{"formula": "(10-10)-oriented Sc4Zn3Si surface", "sg": "No. 166", "case": "4.0-Å-thick slab", "xc": "PBEsol", "DOS within ~0.2 eV of E_F [states/eV per atom]": 0.989}
{"formula": "HfFe4Pt", "sg": "No. 216", "case": "Ta replacing Hf (TaHf), 1 in every 4 substituted", "xc": "rMS-RPBEl", "remark": "doubtful: it includes the strain energy of another functional's geometry", "substitution energy [eV]": 0.51}
{"formula": "CoCrAs2", "sg": "Pmn21", "case": "(100) surface, 5.2 Å film", "xc": "rMS-RPBEl", "remark": "doubtful: it includes the strain energy of another functional's geometry", "specific surface energy [J m⁻²]": 1.26}
{"formula": "TiPt7", "sg": "No. 12", "case": "Ta replacing Ti (TaTi), 1 in every 4 substituted", "xc": "SOGGA11", "DOS within ~0.4 eV of E_F [states/eV per atom]": 0.816}
{"formula": "(110)-oriented Ru2PtCuAl2 surface", "sg": "No. 123", "case": "4.3-Å-thick slab", "xc": "vdW-DF-cx", "work function φ [eV]": 4.53}
{"formula": "Hf8C3N2", "sg": "No. 12", "case": "B replacing C (BC) (site 2 of 2), 1 in every 6 substituted", "xc": "HISS", "DOS within ~0.4 eV of E_F [states/eV per atom]": 0.313}
{"formula": "In4Al4As3Sb5", "sg": "Cm", "case": "neutral In interstitial, 32-atom cell, from the pure elements", "xc": "PET-OMat-S (machine-learned potential)", "E_f [eV]": 2.07}
{"formula": "PdNi3Ga3Al", "sg": "No. 146", "case": "neutral Ni-on-Al antisite defect (NiAl), 32-atom simulation cell", "xc": "HISS", "DOS within ~0.4 eV of E_F [states/eV per atom]": 0.325}